At the LAK level, LaTi₂Ir₃ in No. 123 (remark: doubtful: it includes the strain energy of another functional's geometry) shows an E_form of -0.92 eV/atom.
According to PET-OMAD-S (machine-learned potential), Pb₆Se₃TeS₂ in No. 12 has an E_form of -0.49 eV/atom.
At the hybrid DFT (HSE06) level, Sr₅Ga in No. 123 (remark: doubtful: it includes the strain energy of another functional's geometry) shows an E_form of -0.11 eV/atom.
According to hybrid DFT (HSE06), La₂Pt₂SbAs in No. 12 has an E_form of -1.47 eV/atom.